Computed values

We ran DFT (r2SCAN) on the zirconium selenide Zr₃Se in P4₂/n and found that its elastic constant C11 is 195 GPa, its elastic constant C12 is 85.0 GPa, its elastic constant C13 is 86.5 GPa, its elastic constant C33 is 184 GPa, its elastic constant C44 is 52.7 GPa and its elastic constant C66 is 58.9 GPa.

When ScFePt6 in P4/mmm is calculated with DFT (r2SCAN), the cell volume per atom is 15.2 Å3/atom.

When Ba2 F1 O3 Y1 in P4/nmm is calculated with DFT (r2SCAN), the bulk elastic modulus is 83 GPa.

We ran r²SCAN shifted to the HSE06 gap on As2 F12 Sr1 in Pm-3m and found that its optical absorption edge at 10 μm⁻¹ (direct transitions only) is 8.81 eV, its 589 nm absorption coefficient due to k-conserving transitions is 0.00 per μm and its maximum theoretical PV efficiency for a 0.5-micrometer-thick absorber (direct absorption only) is 0.0 %.

When KGdFeO3 in Cmcm is calculated with DFT (r2SCAN), the average spin moment per Gd atom including induced moments is 6.96 Bohr magnetons and the average spin moment per Fe atom including induced moments is 3.96 Bohr magnetons.

When Ba2 Cr1 O6 Sb1 in Fm-3m is calculated with r²SCAN+U, the n-type DOS effective mass is 0.59 mₑ, the conduction band effective density of states Nc at 300 K is 1.1e+19 cm⁻³, the spacing of the two lowest conduction bands in the spin channel of the CBM is 0.45 eV, the effective hole mass is 3.1 mₑ, the valence band DOS mass is 3.8 mₑ and the valence-band effective DOS at 300 K is 1.8e+20 cm⁻³.

When Bi2 C1 Hf3 in Immm is calculated with r²SCAN+rVV10, the real permittivity ε′ at 633 nm is 10 and the imaginary permittivity ε″ at 633 nm is 14.

When intermetallic Co₅PdPt₂ in I4/mmm is calculated with DFT (r2SCAN), the cobalt 3d density of states at the Fermi energy per eV per cobalt atom is 1.13, the palladium 4d density of states at the Fermi energy per eV per palladium atom is 0.32 and the platinum 5d density of states at the Fermi energy per eV per platinum atom is 0.36.

When Ca3CuGa3 in C2/m is calculated with DFT (r2SCAN), the maximum ρλ over the transport axes is 32.3 ×10⁻¹⁶ Ω m².

We ran r²SCAN+rVV10 on the cesium rubidium thallium bromide CsRb₃Tl₂Br₆ in C2/m and found that its energy above the hull (EAH) is 29 meV per atom, its cohesive energy per atom is 3.03 eV atom⁻¹, its theoretical density is 4.44 g/cm3 and its ΔEf with SOC is -1.594 eV atom⁻¹.

When C₃₅H₃₈O₅ in P1 is calculated with r²SCAN+rVV10, the mh* (15° from b) is 9.3 mₑ, the mh at 13° to the (001) plane normal is 17 mₑ and the mh* (16° from a*) is 41 mₑ.

When B1 Ba2 P1 Pt6 in R-3m is calculated with DFT (r2SCAN), the average interband ε₂ between 800 and 2500 nm is 33.

When CsRbIrF6 in P312 is calculated with DFT (r2SCAN), the Cs 5p orbital occupancy per atom is 6.0, the occupied Cs 5p band center relative to the valence band maximum is -7.25 eV, the Rb 4p orbital occupancy per atom is 6.0, the occupied Rb 4p band center relative to the valence band maximum is -9.66 eV, the Ir 5d orbital occupancy per atom is 6.4 and the occupied Ir 5d band center relative to the valence band maximum is -3.22 eV.

When Sr3Zn3In in C2/m is calculated with DFT (r2SCAN), the spontaneous magnetization is 0.021 T and the spin polarization P at the Fermi energy is 2 %.

When intermetallic PtCu₇ in Fm-3m is calculated with DFT (r2SCAN) (remark: metallic, and in good metals electrons carry most of the heat), the bulk modulus divided by modulus of rigidity is 2.67, the longitudinal sound velocity is 4.91 km/s, the transverse elastic wave velocity vt is 2.46 km/s, the average speed of sound is 2.76 km/s, the ΘD is 358 K and the amorphous limit of the lattice thermal conductivity is 1.0 W m-1 K-1.

We ran r²SCAN+SOC on B2 Cl8 Na1 Rb1 in R-3m and found that its spin splitting of the valence band is 0.00 meV, its spin-splitting parameter α of the valence band is 0.00 eV Å, its spin splitting ΔCB is 0.00 meV and its SOC-induced spin-splitting parameter α (conduction band) is 0.00 eV Å.

We ran r²SCAN+rVV10 on the thallium lead bromide Tl₃PbBr₅ in P4₁ and found that its mn* parallel to the (001) plane is 1.6 mₑ and its electron effective mass along c is 0.48 mₑ.

We ran DFT (r2SCAN) on the niobium vanadium silicide Nb₂VSi₂ in P4/mbm and found that its size of the V NMR quadrupolar coupling CQ is 1.35 MHz, its highest V NQR frequency is 0.289 MHz, its Vzz(Si) is 1.43 ×10²¹ V/m² and its EFG asymmetry (Si) is 0.04.

We ran DFT (r2SCAN) on intermetallic La₃Ni₈Al in R3m and found that its imaginary dielectric function ε2 (interband only) at 0.5 eV is 68, its imaginary dielectric function ε2 (interband only) at 0.75 eV is 45, its imaginary dielectric function ε2 (interband only) at 1 eV is 47, its imaginary dielectric function ε2 (interband only) at 1.25 eV is 40, its imaginary dielectric function ε2 (interband only) at 1.5 eV is 28 and its imaginary dielectric function ε2 (interband only) at 2 eV is 25.

When intermetallic La₄AuAl₃ in P4/mmm is calculated with DFT (r2SCAN), the Al 3p orbital occupancy per atom is 1.9 and the normalized first moment of the occupied Al 3p projected density of states about EF is -1.39 eV.

When O9 P2 V2 Zn1 in Pnma is calculated with r²SCAN+U, the enthalpy of formation is -2.41 eV atom⁻¹.

We ran r²SCAN+rVV10 on C8H8BrNO4S in P-1 and found that its hole effective mass at 7° from [01−1] is 3.6 mₑ, its hole effective mass at 18° from [111] is 19 mₑ and its mh* (26° from a*) is 34 mₑ.

When the scandium vanadium germanide ScVGe in I4/mmm is calculated with DFT (r2SCAN), the enthalpy of formation is -0.70 eV atom⁻¹.

When Se7 Si3 Y10 in C2/m is calculated with DFT (r2SCAN), the D(EF) is 0.33 per eV per atom.